DFT results

Compound & Case & Method & q_IAO(central W) [e] & IAO charge q(O) of the leaving atom [e] \\
\hline
third transition state for W–O bond cleavage in WO₂(OH)-OWO₂OH (WO₃ cluster model) by HF in water & 3 further explicit waters, etchant at 1 mol/L, a path on which the metal first binds the new group; at this point: W-O breaks & ωB97M-V/SMD//B3LYP-D4 & 2.14 & -0.82 \\